Within r2SCAN meta-GGA, La₂YAlO₆ (space group P2₁, No. 4) is found to have a mean distance from La to its 7 nearest neighbours of 2.501 Å and a mean distance from Y to its 7 nearest neighbours of 2.421 Å.

La2YLuO6 (space group Cm) was studied in DFT (PBE), where its mean distance from La to its 7 nearest neighbours equals 2.519 Å and its mean distance from Y to its 7 nearest neighbours equals 2.405 Å.

LaLuY2O6 (space group Pm) was studied in DFT (PBEsol), where its mean distance from La to its 7 nearest neighbours equals 2.472 Å and its mean distance from Lu to its 7 nearest neighbours equals 2.331 Å.